Simulation summary

Q: What does LAK give for Ru2PbBaO6 in P3m1, #156?
A: The density of states within about 0.4 eV of the Fermi energy is 0.575 states/eV per atom.

Task: estimate the r²SCAN+rVV10 result for the NiCs2Br5 (100) surface in I4mm, #107 (15.0 Å thin film) (remark: doubtful: it includes the strain energy of another functional's geometry).
Answer: specific surface energy 0.20 J/m²

Task: estimate the rVV10 result for a neutral V_Sn center (site 2 of 2) in Sn4ZrSe10 in P-3m1, #164 (45 atoms/cell).
Answer: calculated electronic gap between occupied and empty levels 0.000 eV

Q: What does PBEsol+U give for Ru2CaBa3O9 in P6_3/mmc, #194 (remark: not the ground state)?
A: The maximum atom-resolved spin moment is 1.185 μ_B.